r2SCAN, static, by perturbation theory predicts that Rb3VO2S2 (No. 42) has a directional maximum of static d_SHG for like polarizations of 10.37 pm/V and a powder d_eff in the static limit of 5.85 pm/V.